1. AgO (space group C2/m): DFT (r2SCAN) transmittance of daylight through a film 200 nm thick 0.0 %